Calculations on a free-standing (001) nanofilm (thickness 1.11 nm) of orthorhombic NiSi (Pnma) (16-atomic-layer slab, Si-terminated on both sides, unrelaxed spacing of 0.59 Å to the subsurface Ni layer, ordered Cl adlayer (5.9 atoms/nm²) on the top surface, T = 300 K, transport along [010], projected onto atomic spheres) with DFT-r2SCAN yield a fraction of the ballistic conductance carried by the adsorbed Cl atoms of 1.5 %, a layer-resolved ballistic conductance fraction (layer 1 from the top, Si plane) of 2.7 %, a layer-resolved ballistic conductance fraction (layer 2 from the top, Ni plane) of 11.9 %, a layer-resolved ballistic conductance fraction (layer 3 from the top, Ni plane) of 8.1 %, a layer-resolved ballistic conductance fraction (layer 4 from the top, Si plane) of 2.2 % and a layer-resolved ballistic conductance fraction (layer 5 from the top, Si plane) of 2.3 %.

Calculations on a free-standing (111) nanofilm (thickness 1.77 nm) of cubic CoSi (P213) (asymmetric slab of 28 atomic layers, Co-terminated top surface cut 0.71 Å above the next Si layer, T = 300 K, transport along [10-1], projected onto atomic spheres) with DFT-r2SCAN (remark: magnetic here, unlike the bulk, perhaps spuriously; functionals differ widely on its moments) yield a layer-resolved ballistic conductance fraction (layer 1 from the top, Co plane) of 2.5 %, a layer-resolved ballistic conductance fraction (layer 2 from the top, Si plane) of 1.7 %, a layer-resolved ballistic conductance fraction (layer 3 from the top, Co plane) of 6.3 %, a layer-resolved ballistic conductance fraction (layer 4 from the top, Si plane) of 0.2 %, a layer-resolved ballistic conductance fraction (layer 5 from the top, Co plane) of 5.0 % and a layer-resolved ballistic conductance fraction (layer 6 from the top, Si plane) of 0.5 %.

With DFT-r2SCAN, we obtain for a free-standing (110) nanofilm (thickness 3.11 nm) of tetragonal Al2Cu (I4/mcm) (29 atomic layers, Al termination on both faces, as-cut d12 = 1.35 Å to the subsurface Al layer, ordered N overlayer on the top face, coverage 4.9 atoms nm⁻², T = 300 K, I ∥ [001], atomic-sphere projection) a layer-resolved ballistic conductance fraction (layer 12 from the top, Al plane) of 1.6 %, a layer-resolved ballistic conductance fraction (layer 13 from the top, Al plane) of 3.3 %, a layer-resolved ballistic conductance fraction (layer 14 from the top, Al plane) of 1.5 %, a layer-resolved ballistic conductance fraction (layer 15 from the top, Cu plane) of 7.7 %, a layer-resolved ballistic conductance fraction (layer 16 from the top, Al plane) of 1.6 % and a layer-resolved ballistic conductance fraction (layer 17 from the top, Al plane) of 3.4 %.

Calculations on a freestanding 1.02-nm-diameter nanowire oriented along the [10-10] direction of hexagonal Ti (P63/mmc) (24-atom repeat unit, axial transport at 300 K, atomic-sphere projection) with DFT-r2SCAN (remark: magnetic here, unlike the bulk, perhaps spuriously; a lower magnetic state may have been missed) yield a ballistic conductance fraction at undercoordinated sites of 79.0 %.

Calculations on a free-standing 1.84 nm thick (110) film of Ni (Fm-3m) (15 atomic layers, 300 K, current along [1-10], by projection on atomic spheres) with DFT-PBEsol yield a G_layer/G_total (ballistic, layer 7 from the top) of 6.8 % and a G_layer/G_total (ballistic, layer 8 from the top) of 6.7 %.